Computed values

Ag2AlGaLa [P4/nmm, No. 129] | DFT-r2SCAN | ε1 at 633 nm: -8.3 | ε2 at 633 nm: 13
Ni2TeSe [Cm] | DFT-r2SCAN | ε1 at 633 nm: -8.6 | ε2 at 633 nm: 11